Compound; Space group; Functional; Result
K2TlLaF8; P2/m; r²SCAN; "Vzz at the La nucleus 5.68 ×10²¹ V/m²; La-site field-gradient asymmetry parameter 0.30; absolute value of the nuclear quadrupole coupling constant of lanthanum 28.3 MHz; highest-frequency La NQR line 6.00 MHz"
C14H13N3O7Zn; P-1, triclinic; r2SCAN+rVV10; "Vzz at the Zn nucleus 6.06 ×10²¹ V/m²; Zn-site field-gradient asymmetry parameter 0.16; absolute value of the nuclear quadrupole coupling constant of zinc 17.9 MHz; highest-frequency Zn NQR line 5.33 MHz"
Y3ZnAl3Sn2; P-62m; r²SCAN; "Vzz at the Al nucleus 1.01 ×10²¹ V/m²; Al-site field-gradient asymmetry parameter 0.16; absolute value of the nuclear quadrupole coupling constant of aluminum 3.56 MHz; highest-frequency Al NQR line 1.06 MHz; Vzz at the Sn nucleus -13.6 ×10²¹ V/m²; Sn-site field-gradient asymmetry parameter 0.00"
intermetallic YRh3Sn2; P6/mmm, hexagonal; r²SCAN; "Vzz at the Y nucleus 2.48 ×10²¹ V/m²; Y-site field-gradient asymmetry parameter 0.00; Vzz at the Rh nucleus 4.27 ×10²¹ V/m²; Rh-site field-gradient asymmetry parameter 0.04; Vzz at the Sn nucleus -16.9 ×10²¹ V/m²; Sn-site field-gradient asymmetry parameter 0.00"